Calculated properties

An ordered monolayer of the alkyne C20H38 (R-C≡CH → RCC* + ½ H2, R = octadecyl) on bare RuAl(110) (5.32 molecules per nm², 2 per cell) was studied in r²SCAN+rVV10 on rev-vdW-DF2 geometries (remark: not checked against measurements; r2SCAN+rVV10's magnetism here may be an artefact), where its reaction energy per molecule (from the uncoated surface and the gas, negative if favourable) equals -3.72 eV and its work function of the uncoated surface equals 4.81 eV. Within ωB97M-V/SMD//B3LYP-D4, Si-O bond breaking by HF₂⁻(aq) in SiO₂ modeled as a Si(OH)₃-OSi(OH)F₂ cluster (associative attack at 1 molar etchant, with 3 more water molecules included explicitly) (remark: this method missed its lab check) is found to have a Gibbs energy of the reactant complex relative to the separated reactants (25 °C) of -4.7 kJ/mol and a Gibbs energy of the intermediate relative to the separated reactants (adduct, 25 °C) of 3.1 kJ/mol. the gas-phase formation of Ru(NH₂)₃F₂ and HF from Ru(NH₂)₂F₃ and NH₃ by protonolysis was studied in ωB97X-D3(BJ), where its Ru-N distance (new bond in the first product) equals 1.83 Å, its Ru-N Mayer bond order (new bond in the first product) equals 1.18, its Hirshfeld charge on the Ru in the first product equals 0.76 e, its H-F distance (new bond in the second product) equals 0.93 Å and its H-F Mayer bond order (new bond in the second product) equals 0.97. gaseous RhO(acac)(cod) (acac: acetylacetonate, cod: 1,5-cyclooctadiene) was studied in PW6B95-D3(BJ)//ωB97X-D3(BJ) (remark: the singlet is spin-contaminated, so the true gap may be twice this), where its energy of the singlet relative to the triplet equals 22.7 kJ/mol. Within hybrid DFT (HSE06), oxygen interstitial (O_i) in a-In-Ga-Zn-O with In:Ga:Zn = 1:1:2 (where the defect of charge 0 is a peroxide species, first O coordinated to Ga at 1.89 and 1.97 Å, second to Zn at 2.10 Å and In at 2.14 Å) (remark: a learned potential made the glass; not checked against measurements, and a related check on crystals missed; a single hole may be bound too weakly; one site in one model; includes a lasting rearrangement of the glass; a lower form of another sort isn't counted) is found to have an effective correlation energy U of -1.01 eV. the reaction SiH2I2* → SiH2I* + I* on Si-terminated CoSi2(111) precovered with 1.3 iPr-amd per nm² (1.49 nm² cell, iPr-amd: N,N'-diisopropylacetamidinate) was studied in rev-vdW-DF2 (remark: not checked against measurements), where its reaction energy (each species adsorbed separately) equals -1.35 eV. Within PBE0-D3(BJ)/SMD//B3LYP-D4, germanium–germanium bond cleavage of Ge(GeH₃)₂(OH)–GeH₃ by HF with H₃O⁺ in water, modelling germanium (direct reaction with 1 molar preassociated etchant, no adduct formed, 3 added explicit waters, not the lowest path identified) (remark: this method missed its lab check; ωB97M-V's barriers for Ge and SiGe are far above those from measured etch rates) is found to have a Gibbs energy barrier at 25 °C (largest rise from the reactants or any minimum reached first) of 154.9 kJ/mol. Within hybrid DFT (HSE06), C on O's site next to Ge on Zr's site in monoclinic ZrO2 (P21/c) (charge +1, spin 1/2, on the O site with 4 Zr at a mean 2.21 Å, about C1 symmetry, nucleus: O with 3 Zr at 2.01 to 2.16 Å, 3.11 Å from the atom with the most spin) (remark: this charge is never the stable one) is found to have an isotropic ¹⁷O hyperfine coupling a of -3.67 MHz, an axial ¹⁷O hyperfine coupling b (A∥ = a + 2b) of -2.25 MHz, a net spin on the atom (in its Voronoi cell) of 0.016 electrons and a net p spin on the atom (in its PAW sphere) of 0.010 electrons. the reaction Al(N(CH3)2)2(iPr-amd)* → Al(N(CH3)2)(iPr-amd)* + N(CH3)2* on Al-terminated NiAl(100) (iPr-amd: N,N'-diisopropylacetamidinate) was studied in harmonic transition-state theory on r²SCAN+rVV10//rev-vdW-DF2 (remark: the same calculation in rev-vdW-DF2 missed its lab check on barriers), where its log10 of the forward rate constant in s⁻¹ (200 °C) equals 7.4, its log10 of the forward rate constant in s⁻¹ (300 °C) equals 8.7, its log10 of the forward rate constant in s⁻¹ (400 °C) equals 9.6, its log10 of the backward rate constant in s⁻¹ (300 °C, per site at unit coverages) equals 2.6 and its log10 of the reaction probability per collision from the gas (300 °C) equals 0.0. Au_Si-Bi_Si in diamond cubic Si (Fd3̄m) (charge -1, spin 1/2, about C1 symmetry, nucleus: Au with 3 Si at 2.35 to 2.38 Å and 1 Bi at 2.78 Å, part of the defect, 2.38 Å from the atom with the most spin) was studied in PBEsol on HSE06 geometries (remark: transition-metal guests' couplings missed their lab check; the orbital term is left out, and may be large), where its isotropic ¹⁹⁷Au hyperfine coupling a equals -13.8 MHz and its axial ¹⁹⁷Au hyperfine coupling b (A∥ = a + 2b) equals 15.1 MHz. Taᵢ in alpha-Al₂O₃ (R3̄c) (total magnetic moment 2 μB for q = -1 and 1 μB for q = -2, metastable configuration at q = -1) was studied in hybrid DFT (HSE06) (remark: one charge is never the lowest (negative U); such energies were too low in their lab check), where its vertical emission energy if radiative (electron capture at charge -1) equals 0.93 eV, its vertical photoionization energy (electron release from charge -2) equals 3.30 eV, its vertical emission energy if radiative (hole capture at charge -2) equals 4.81 eV and its vertical photoionization energy (hole release from charge -1) equals 7.18 eV. An O atom (bonded to 2 Ga and 1 Zn at 1.84 to 2.02 Å) in Ga-Zn-O in the amorphous phase (Ga:Zn at. ratio 5:1) (pristine, quenched model 8) was studied in r²SCAN with semicore states (remark: such values missed their lab check; a learned potential made the glass), where its quadrupole coupling C_Q of ¹⁷O equals 4.96 MHz. The recoil ejection of N from the surface of initially bare Cu(111), then modified (added N: 4.6 per nm²) (kick along the outward normal to the N atom, which has 4 N-Cu bonds to the surface and lies 0.03 Å below the highest atom, 0.66 nm² cell at 0 K) was studied in PBEsol on r²SCAN geometries (remark: the same calculation in r2SCAN missed its lab check on differences between elements' cohesive energies), where its frozen-atom removal energy (to take neutral N far away with every atom frozen) equals 5.62 eV. Within DFT (r2SCAN), the Si-terminated CoSi₂(111)/Ru(0001) coincidence interface containing interstitial C (one solute per 0.86 nm² of interface, lattice-matched at 7:13 surface cells with a 5.2° twist, mismatch strain of 2% and 2% taken up by Ru) (remark: not checked against measurements; an idealized interface, with no sites tried inside the Ru; it's nearly two separate defects in one place; the conductor would break within itself first) is found to have a free-surface segregation energy from its most stable form, which pushes one Co off its site into an interstice, in bulk CoSi2 (negative if bound) (solute on the CoSi2 fracture surface) of -1.06 eV. a regular Si atom (as a self-trapping site) near the interface of HfO2/SiO2 on Si(001) (2.4 Å into the amorphous SiO2 from interface 1, the upper (001) face of Si against SiO2, at a site bonded to 4 O) was studied in HISS (remark: one site in one model; shallow levels aren't counted), where its stable charge across the gap of Si equals 0.00 e. Pd_Hf in HfZrO₄ (P2₁) (ordered phase of the alloy) was studied in hybrid DFT (HSE06), where its emission width at 300 K (electron capture at charge -1) equals 0.69 eV. A free-standing 0.63 nm diameter [110] nanowire of Os2Al3 (I4/mmm) (10 atoms per repeat, as Al6Os4) was studied in RPBE on rescaled r²SCAN geometries (remark: functionals differ widely on its moments), where its largest atomic magnetic moment equals 0.00 μB. a single Mo atom adsorbed on the Pt(111) surface at 1/4 ML S coverage was studied in DFT (PBEsol) (remark: not checked against measurements; the adatom is metastable, as it's lower once it enters or rearranges the surface; it has partly or wholly broken a bond of the surface; the added element's arrangement is assumed), where its hopping diffusion barrier in the easiest direction equals 0.608 eV. Within r²SCAN with a full core hole, an O atom (neighbours Ga at 1.93 Å (which has 5 O), Zn at 1.98 Å (4 O), In at 2.25 Å (5 O), In at 2.37 Å (5 O); 2.55 Å from the defect) at an O vacancy (charge 0; the missing O was bonded to 1 In, 1 Ga and 1 Zn; nearest metals Ga at 1.4 Å, In at 1.8 Å, Zn at 2.0 Å, In at 3.6 Å and In at 3.8 Å) in amorphous In-Ga-Zn oxide (In:Ga:Zn = 2:1:1) (remark: such values missed their lab check; a learned potential made the glass) is found to have a shift of the onset of the O K-edge absorption (relative to the same atom without the defect) of -0.17 eV and a shift of the centroid of the O K-edge absorption (relative to the same atom without the defect) of -0.02 eV. An O atom (bonded to 2 In and 2 Zn; 2.76 Å from the defect) at interstitial H (charge -1; as a hydroxyl; nearest metals Zn at 2.4 Å, Zn at 2.4 Å, Zn at 2.6 Å, Zn at 2.8 Å and In at 2.9 Å) in amorphous In-Zn oxide (In:Zn = 1:5) was studied in DFT (r2SCAN) (remark: not checked against measurements; a learned potential made the glass; it may ionize in a larger cell; metals trap two of the electrons, and in HSE06 such forms are almost never as stable as charge +1; without the cell's charged background, about 0.2 eV higher per unit of positive charge; with the core hole its sign may differ), where its initial-state O 1s binding-energy shift (relative to its element's mean in the defect-free film) equals 0.27 eV and its initial-state O 1s binding-energy shift (relative to the same atom without the defect) equals 0.21 eV. Al diffusion along the coincidence interface of Cu(111) with Ta-terminated trigonal Ta2N(0001) (domain-matched at 13:9 surface unit cells, 13.9° twist, Ta₂N carrying strains of -1.2% and -1.2%) was studied in RPBE (remark: the same calculation in r2SCAN missed its lab check; an idealized interface), where its energy of the substitutional Al above the most stable state of Al there equals 0.00 eV and its energy of the pair of substitutional Al and a vacancy on Cu sites above the most stable state of Al there equals 0.36 eV. Within BEEF-vdW on rev-vdW-DF2 geometries, an ordered monolayer of the amine C12H27N (R-NH2 → RNH2*, R = dodecyl) on clean rhenium (0001) surface (surface density 5.08 molecules per nm², 1 in each cell) (remark: not checked against measurements) is found to have a reaction energy per molecule (from the uncoated surface and the gas, negative if favourable) of -1.18 eV and a work function of the uncoated surface of 5.23 eV. Within r²SCAN with semicore states, an O atom (bonded to 1 In and 3 Zn at 1.94 to 2.18 Å) in In-Zn-O in the amorphous phase (In:Zn at. ratio 1:2) (pristine, quenched model 6) (remark: such values missed their lab check; a learned potential made the glass) is found to have a quadrupole coupling C_Q of ¹⁷O of 2.69 MHz. A surface O atom (bonded to Ga and In, and to Ta of the adsorbate; 0.4 Å below the adsorbate-free surface's top heavy atom) beside the adsorbed product of the step O-H* + Ta(NtBu)(NEt2)3 → O-Ta(NtBu)(NEt2)2* + HNEt2 on amorphous InGaZnO4 with 6.9 OH per nm² (coverage 0.86 per nm²) was studied in r²SCAN ΔSCF on r²SCAN+rVV10 geometries (remark: its lab check passed, but had no case like this; one small patch, and a learned potential made the glass; the surface is metastable, as it has a lower form; the product may have lower forms), where its core-level O 1s binding energy (from the vacuum level of the adsorbate-free surface, calibrated to one measured line) equals 534.90 eV, its core-level O 1s binding-energy shift (relative to the substrate's own line) equals 0.35 eV, its initial-state part of the O 1s shift (relative to the substrate's own line) equals 0.18 eV and its final-state (screening) part of the O 1s shift (relative to the substrate's own line) equals 0.17 eV. the surface reaction HCHO_ads → CH₂_ads + O_ads on Ir(111) with 7.8 × 10¹⁴ cm⁻² of preadsorbed Cl (surface cell area 1.03 nm²) was studied in harmonic transition-state theory on RPBE//rev-vdW-DF2 (remark: the layer rearranges into a higher form than its reference, and a lower one may exist; the barrier may be too high, as the path starts above the reactants' lowest state; the search may have missed a lower arrangement of the layer; a lower path, on which other bonds change too, may exist), where its log10 of the backward rate constant in s⁻¹ (300 °C, per site at unit coverages) equals 0.5. Na_Ga in β-Ga₂O₃ (Ga site, CN = 6 (O), d_avg = 2.00 Å, M = 1 μB (q = +1), 0 μB (q = 0)) was studied in HISS (remark: the host also self-traps holes; such barriers missed their lab check, and real ones can be far lower), where its Marcus capture barrier (hole capture at charge 0) equals 0.00 eV. Within HSE06 on r²SCAN+rVV10 geometries, t-phase (P42/nmc) HfO₂ with an uncompensated O-vacancy concentration of 3.12% of O sites (Hf₃₂O₆₂ supercell in its lowest-energy orientation, clamped to the +2% biaxially strained (111) plane of the polar phase) (remark: not checked against measurements; the tetragonal cell is distorted, and is tetragonal only on average) is found to have a theoretical band gap (counting any defect levels) of 2.08 eV. Vacancy-mediated migration of W in TiSi (Pnma) (replacing titanium, paired with a titanium vacancy, with b < c < a) was studied in optB86b-vdW on r²SCAN geometries (remark: not checked against measurements; activation energies built on it missed their lab check), where its migration barrier (along [010]) equals 3.92 eV, its upper bound on the migration barrier (in all three dimensions) equals 4.15 eV and its top of the highest hop in which the guest moves (above the lowest guest-vacancy pair) equals 3.92 eV. loss of CH₂CHCH₂ from adsorbed Ni(CH₂CHCH₂)₂, giving Ni(CH₂CHCH₂)* and CH₂CHCH₂*, on Si-terminated NiSi₂(111) already carrying 5.2 CH₃ per nm² (surface cell area 1.15 nm²) was studied in rev-vdW-DF2 (remark: this method missed its lab check on clean surfaces' barriers; the barrier may be too high, as the path starts above the reactants' lowest state; the saddle has no imaginary mode on a rigid slab), where its activation barrier from the adsorbed reactant equals 0.43 eV, its energy of the transition state relative to the gas-phase reactant equals -1.19 eV and its energy of the transition state less that on the clean surface, both relative to the gas equals 1.54 eV. Within rev-vdW-DF2 on r²SCAN+rVV10 geometries, the reaction P=O + HCl → P(Cl)-OH of one molecule with one P=O bond in BPSG with an atomic ratio B:P:Si = 3:2:14 (modeled as Si₂₈B₆P₄O₇₅) (at an individual P=O group chosen for a low-lying transition state, bond distance 1.45 Å, target P bearing 4 O, the group's O linked to 1 P) (remark: barely checked against measurements; the glass is a bond-switching model; probably about 0.2 eV too low, to judge by coupled cluster on molecules; the highest of 2 saddles) is found to have a transition-state energy (relative to the free gas and the empty glass) of 0.58 eV and an activation barrier (from the molecule's lowest state beside the bond) of 1.02 eV. Within binary-encounter-Bethe (BEB) theory on G0W0 levels//ωB97X-D3(BJ), gaseous Mo(NtBu)Cl2 (name: (tert-butylimido)dichloromolybdenum) (remark: not checked against measurements) is found to have a peak total electron-impact ionization cross section of 25.5 Å² and an electron energy at the peak of the ionization cross section of 72 eV. a wurtzite-structured Zn₀.₆₇Mg₀.₃₃O(0001) thin film with titanium-terminated TiB₂(0001) top and bottom electrodes shorted together (8 cation planes thick, ordered alloy with zigzag chains of the rarer cation, AlB2-type TiB2 strained to fit the film, single domain, at the interface that the polarization points away from) was studied in r²SCAN+rVV10 (remark: not checked against measurements; the electrode is strained by up to 7.3%; an interface reacted), where its areal density of contacts from the film's O to the electrode's Ti equals 33.0 per nm², its shortest length of contacts from the film's O to the electrode's Ti equals 2.13 Å, its mean length of contacts from the film's O to the electrode's Ti equals 2.14 Å, its areal density of contacts from the film's Zn to the electrode's Ti equals 14.7 per nm², its shortest length of contacts from the film's Zn to the electrode's Ti equals 2.63 Å and its mean length of contacts from the film's Zn to the electrode's Ti equals 2.78 Å.